Simulation summary

Task: estimate the GGA-PBEsol result for Li5NI2 in Immm.
Answer: calculated electronic band gap 2.38 eV

Task: estimate the r2SCAN+D3(BJ) result for ordered Hf3Te0.5Se1.5 in Amm2 ((001) in-plane biaxial strain of +1.5%).
Answer: calculated electronic band gap 0.00 eV

Task: estimate the LC-ωPBE+SOC result for Cs2CdSe2 in Ibam.
Answer: calculated electronic band gap 7.40 eV

Q: What does HSE give for CsAu2RhCl6 in R-3 (at 6 GPa)?
A: The calculated electronic band gap is 2.75 eV.

Q: What does PBEsol+U give for Al2VAsO8 in F-43m?
A: The calculated electronic band gap is 2.66 eV.

Task: estimate the TASK result for BiPS in P1 (remark: doubtful: the cells may differ in a second way, such as a distortion that only some of them made, so their differences needn't come from the stated change).
Answer: calculated electronic band gap 0.93 eV

Q: What does HSE give for Na2YBiTe3Se in Pm ((010) in-plane biaxial strain of +1%)?
A: The calculated electronic band gap is 2.14 eV.

Q: What does HSE give for In2Ga3P3As2 in R3m?
A: The calculated electronic band gap is 0.97 eV.

Task: estimate the HSE result for ordered Zr1.5Hf0.5N in Amm2.
Answer: calculated electronic band gap 0.00 eV

Q: What does revM11 give for SnCl3Br in Pmn21?
A: The calculated electronic band gap is 9.56 eV.

Task: estimate the HSE result for TaAu2 in P6/mmm.
Answer: calculated electronic band gap 0.00 eV

Q: What does WC give for GaAl3As3Bi in R3m?
A: The calculated electronic band gap is 0.19 eV.

Task: estimate the LDA result for BaRh2Ga in R-3m.
Answer: calculated electronic band gap 0.00 eV

Task: estimate the LDA result for CsScS2 in P63/mmc (-4.5% uniaxial strain along [1-100], other dimensions held).
Answer: calculated electronic band gap 1.19 eV

Task: estimate the LDA result for CsVOBrCl3 in P1 (+2% biaxial strain parallel to (100), zero out-of-plane strain).
Answer: calculated electronic band gap 0.83 eV

Task: estimate the GGA-PBEsol result for In4GaAs2Bi3 in R3m (on the lattice of In4GaAs2Sb3).
Answer: calculated electronic band gap 0.00 eV